WV₉ (P2₁/m, monoclinic) / r2SCAN meta-GGA / unit cell dimension a: 7.353 Å / lattice parameter b: 4.235 Å / unit-cell edge length c: 9.025 Å / crystal density: 7.896 g/cm^3 / mean NN distance: 2.556 Å / ∠(a, c) of the conventional cell: 106.0 degrees